First-principles data

Within LDA on r2SCAN+rVV10 geometries, the short-circuited Ru/wz-Al0.67Sc0.33N/Ru heterostructure with all layers (0001)-oriented (8 cation planes thick, ordered alloy with zigzag chains of the rarer cation, hcp Ru strained to fit the film, abrupt single-domain model, with 1/3 N added for each outermost cation at its top interface, polarized toward the top interface) (remark: not checked against measurements; includes any change in the interface's reconstruction) is found to have an uncorrected E_form relative to the stoichiometric interface, with the nitrogen chemical potential set by N2 at 0 K of -1.53 eV per N added.
a wurtzite-type AlN(0001) capacitor with Ti-terminated TiN(111) electrodes at zero bias (8 cation planes thick, rock-salt TiN strained to fit the film, abrupt single-domain model, with 1/3 N added for each outermost cation at its top interface, polarized away from the top interface) was studied in r2SCAN+rVV10 (remark: not checked against measurements; includes any change in the interface's reconstruction), where its uncorrected E_form relative to the stoichiometric interface, with the nitrogen chemical potential set by N2 at 0 K equals 0.29 eV per N added.
an MFM capacitor at V = 0 (film: Pca21 Hf0.5Zr0.5O2 (001), both electrodes: TaN (111) with Ta termination) (abrupt-interface monodomain model, ordered alloy 8 cation planes thick, TaN (rock salt) epitaxially strained to the film, P vs. cubic fluorite, added N coverage of 1/2 per outermost cation at the upper interface, P toward the lower interface) was studied in spin-polarized r2SCAN+rVV10 on geometries relaxed without spin (remark: not checked against measurements; an electrode reconstructed; an electrode reconstructed in the reference capacitor; includes any change in the interface's reconstruction), where its uncorrected E_form relative to the stoichiometric interface, with the nitrogen chemical potential set by N2 at 0 K equals -4.16 eV per N added.